| Compound | Symmetry | System | Functional | Remark | Result |
|---|---|---|---|---|---|
| TaNi3 | - | (0001) film, about 13 Å thick, with Cu for the outermost Ni | HSE12 | - | vacuum work function 4.68 eV |
| tetragonal intermetallic Ta4Mo5 | I4/mmm | Hf dopant on a Ta site (Hf(Ta)), 1 of 12 replaced | PET-MAD-S 1.6 (machine-learned potential) | - | energy of substitution 0.16 eV |
| tetragonal intermetallic Fe4Co4Ni5(100) slab | I4/m | 4.5 Å thick film | r²SCAN | - | magnetization M 1.84 μ_B/atom |
| YNi2Zn | Pmma | (001) surface, 6.5 Å film | GGA-PBEsol | - | γ_surf 1.05 J/m^2 |
| Mg3Be3NiO8 | C2/m | - | AK13 | - | direction-averaged optical dielectric constant 3.828; orientationally averaged refractive index in the long-wavelength limit 1.956 |
| rhombohedral Y8SbAs3Te4 | R-3m | neutral antisite Sb on the Y sublattice (Sb(Y)) (next to 3 As and 3 Te), 32-atom cell, chemical potentials of the pure elements | GGA-PBEsol | - | E_form 3.58 eV |
| orthorhombic silver aluminum oxide AgAlO2(100) slab | Pna21 | 10.7 Å thick film | LDA | doubtful: it includes the strain energy of another functional's geometry | γ_surf 1.56 J/m^2 |
| HfZrMn2Rh2Ge2 | P-4m2 | - | r²SCAN | - | mean atomic volume 14.5 Å^3/atom |
| trigonal Pd2TeSe6 | P-31m | - | r²SCAN | - | mean density of states in a window of roughly ±0.4 eV centred on EF 0.462 states/eV per atom |
| HfGeO4 | P4/nbm | Y substituting for Hf, 1 in 8 | r²SCAN+D3(BJ)-ATM | doubtful: it includes the strain energy of another functional's geometry | energy of substitution 2.22 eV |
| CrPd2Au | P4/mmm | neutral Au-on-Pd antisite, 32-atom cell, from the pure elements | GGA-PBEsol | - | E_form 0.18 eV |
| cubic intermetallic LiZrPdIn | F-43m | Hg dopant on an In site (Hg(In)), 1 of 8 replaced | optB88-vdW | doubtful: it includes the strain energy of another functional's geometry | energy of substitution 0.95 eV |